Task: estimate the HSE06 result for the (100) surface of TiVAl2 in I4/mmm (11.6 Å film) (remark: doubtful: it includes the strain energy of another functional's geometry).
Answer: surface energy γ 1.96 J/m2